crystal  case  theory  remark  shortest I-Ru bond length between adsorbate and surface [Å]
clean RuAl(110) with adsorbed SiH$_2$I$_2$  coverage 1.00 per nm², intact  vdW-DF2  at best metastable, as a reacted form is lower in r2SCAN+rVV10  2.95